Simulation summary

Formula & Symmetry & Theory & Remark & Result \\
\hline
GdSI & Pmmn & r2SCAN+rVV10 & - & largest local moment 6.97 μB; μ$_{0M}$ 0.00 T; energetic preference for ferromagnetism over the lowest-lying alternative ordering -3 meV per magnetic atom \\
Al$_{16}$AuO$_{40}$Ti$_7$ & Fmm2 & r2SCAN & the magnetic order is undecided & largest local moment 0.31 μB; μ$_{0M}$ 0.02 T; energetic preference for ferromagnetism over the lowest-lying alternative ordering 0.0 meV per magnetic atom \\
Ca15Cu16ZnO32 & C2/m & r2SCAN+U & - & largest local moment 0.55 μB; μ$_{0M}$ 0.00 T \\